{"formula": "YIrO4", "sg": "P21/c", "case": "(100) surface, ending in O over Y, O and IrO, from the bulk band edges", "xc": "hybrid DFT (HSE06)", "electron affinity [eV]": 4.06}
{"formula": "SrSnF6(100) slab", "sg": "Fm-3m", "case": "outermost layer F, subsurface SrSnF4, from the bulk band edges", "xc": "DFT (r2SCAN)", "electron affinity [eV]": 3.46}
{"formula": "MgNiO3(010) slab", "sg": "Pnma", "case": "outermost layer O, subsurface Ni, from the bulk band edges", "xc": "r²SCAN+U", "electron affinity [eV]": 7.15}
{"formula": "RbMgCl3(10-11) slab", "sg": "P63/mmc", "case": "outermost layer RbCl2 (out of RbCl3), subsurface RbCl, from the bulk band edges", "xc": "r²SCAN+rVV10", "electron affinity [eV]": 1.05}
{"formula": "Cu2SiO3(051) slab", "sg": "Imm2", "case": "outermost layer half a plane of O, subsurface Cu, from the bulk band edges", "xc": "hybrid DFT (HSE06)", "electron affinity [eV]": 4.43}
{"formula": "LaInTeO6(10-12) slab", "sg": "P-31c", "case": "outermost layer O, subsurface 2 O, from the bulk band edges", "xc": "hybrid DFT (HSE06)", "electron affinity [eV]": 3.35}
{"formula": "SrBiSe2F(111) slab", "sg": "P4/nmm", "case": "outermost layer half a plane of F, subsurface Se, from the bulk band edges", "xc": "r²SCAN+rVV10", "electron affinity [eV]": 4.31}
{"formula": "ScAlTe3(010) slab", "sg": "Ama2", "case": "outermost layer Te, subsurface Te and Al, from the bulk band edges", "xc": "hybrid DFT (HSE06)", "electron affinity [eV]": 4.18}
{"formula": "RbAlF4(101) slab", "sg": "P4/mbm", "case": "outermost layer half a plane of F, subsurface half a plane of F, RbAl, 2 F, 2 F and RbAl, from the bulk band edges", "xc": "hybrid DFT (HSE06)", "electron affinity [eV]": 0.66}
{"formula": "RbSb2(PO4)(SO4)2(011) slab", "sg": "P-1", "case": "outermost layer Rb, subsurface O, from the bulk band edges", "xc": "DFT (r2SCAN)", "electron affinity [eV]": 1.31}
{"formula": "Ba3Bi2(PO4)4(20-1) slab", "sg": "C2/c", "case": "outermost layer BiO, subsurface 3 O, from the bulk band edges", "xc": "hybrid DFT (HSE06)", "electron affinity [eV]": 2.01}
{"formula": "AuScO2(01-12) slab", "sg": "R-3m", "case": "outermost layer O, subsurface AuSc, from the bulk band edges", "xc": "hybrid DFT (HSE06)", "electron affinity [eV]": 2.47}
{"formula": "BeSiAsP", "sg": "I212121", "case": "(110) surface, ending in BeSiAs2 over BeSiP2, from the bulk band edges", "xc": "DFT (r2SCAN)", "electron affinity [eV]": 4.37}
{"formula": "Ba2Cu(BO3)2(100) slab", "sg": "C2/m", "case": "outermost layer Ba, subsurface O, from the bulk band edges", "xc": "DFT (r2SCAN)", "electron affinity [eV]": 1.79}
{"formula": "Cs2AgSbCl6 double perovskite", "sg": "Fm-3m", "case": "(100) surface, ending in half a plane of Cs2Cl2 over AgSbCl4, from the bulk band edges", "xc": "hybrid DFT (HSE06)", "electron affinity [eV]": 2.29}
{"formula": "Mg(NH3)(H5BN)2(100) slab", "sg": "P21/c", "case": "outermost layer half a plane of H, subsurface half a plane of H, N, half a plane of H and B, from the bulk band edges", "xc": "hybrid DFT (HSE06)", "electron affinity [eV]": -0.64}